Computed values

Q: What does MS2 give for Co3Sn2S2 in R-3m, no. 166?
A: The longitudinal acoustic velocity (vL) is 5.12 km/s, the shear sound velocity is 2.95 km/s and the ΘD is 390 K.